Crystal & Symmetry & Method & Result \\
\hline
Ba2ZrSe2S2 & I4/mmm & the study of doping limits (r²SCAN, against HSE06's band edges) & p-type Fermi level limit above E_v 0.22 eV; n-type doping limit below the CBM -1.34 eV \\
MgCd4O5 & R-3m & the study of doping limits (r²SCAN+rVV10, against HSE06's band edges) & p-type Fermi level limit above E_v 0.44 eV \\
InSbSe & No. 156 & the study of doping limits (r²SCAN+rVV10, against HSE06's band edges) & p-type Fermi level limit above E_v -0.80 eV \\
RbTh2P3 & No. 164 & the study of doping limits (r²SCAN, against HSE06's band edges) & p-type Fermi level limit above E_v 0.40 eV; n-type doping limit below the CBM -0.58 eV \\
ordered Ge0.5Si0.5 & No. 187 & the study of doping limits (r²SCAN+rVV10, against HSE06's band edges) & p-type Fermi level limit above E_v -1.71 eV; n-type doping limit below the CBM -0.59 eV \\
Li6HgSi3Te2S8 & No. 5 & the study of doping limits (r²SCAN, against HSE06's band edges) & p-type Fermi level limit above E_v 0.99 eV; n-type doping limit below the CBM 2.06 eV; minimum of the electron and hole doping limits 0.99 eV \\
ZrTiN2S & No. 186 & the study of doping limits (r²SCAN, against HSE06's band edges) & p-type Fermi level limit above E_v 0.11 eV; n-type doping limit below the CBM -0.57 eV \\
KY2SbTe2 & No. 164 & the study of doping limits (r²SCAN+rVV10, against HSE06's band edges) & p-type Fermi level limit above E_v -0.08 eV; n-type doping limit below the CBM -0.80 eV \\